DFT results

Bi7Na8SbO24 [R3] was studied in HSE, where its calculated band-gap energy (incl. SOC) equals 2.87 eV, its crystallographic density Dx equals 6.28 g/cm3 and its energy above the convex hull of competing phases equals 1 meV atom⁻¹.